Computed values

Task: estimate the r2SCAN+rVV10 result for PCl3 adsorbed on buckled-dimer p(2×2) phase of the clean (100) face of germanium (A = 1.28 nm² per cell).
Answer: shortest phosphorus–germanium distance, from the molecule to the surface 2.38 Å